First-principles data

Calculations on monoclinic Zr4BN2 in P21/m with r2SCAN yield a N(E) within ~0.4 eV of E_F of 0.396 states/eV per atom.
Calculations on a (100)-oriented orthorhombic GaS surface in Pnnm (10.4 Å film) with PBEsol yield a specific surface energy of 0.17 J m-2.